Computed values

1. surface reaction CH3NH2* → CH3* + NH2* on θ-phase CuAl2(101) (Al/Cu termination): RPBE//rev-vdW-DF2 (remark: not checked against measurements) reaction energy relative to isolated adsorbed species, without coadsorbate interactions -0.59 eV
2. reaction SiCH3* + H* → CH4* + Si* on Si/Ti-terminated C54-TiSi2(131) (axes a < b < c): rev-vdW-DF2 (remark: not checked against measurements) reaction energy relative to isolated adsorbed species, without coadsorbate interactions -0.25 eV